DFT results

We ran HSE06 on InIr2Hf [I4/mmm, No. 139] and found that its heat of formation is -0.8 eV per atom.

When Eu3LaPo4 [Pm-3m, No. 221] is calculated with PBEsol, the heat of formation is -1.4 eV per atom.

We ran r2SCAN on WRu3N4 [Pmm2] and found that its heat of formation is 0.3 eV per atom.

We ran MS-B86bl on MoW3Si2C6 [P3m1, No. 156] and found that its heat of formation is 0.4 eV per atom.

When Ga2PtPdCa [I-4m2, No. 119] is calculated with HSE06 (remark: doubtful: it includes the strain energy of another functional's geometry), the heat of formation is -0.9 eV per atom.

We ran PBEsol on Ag2Ba2SeTeCl2 [P4mm, No. 99] and found that its heat of formation is -1.5 eV per atom.

When AlTi2 [Immm, No. 71] is calculated with r2SCAN, the heat of formation is -0.3 eV per atom.

We ran PBEsol on IrV2Ti [P4_2/mmc, No. 131] and found that its heat of formation is -0.5 eV per atom.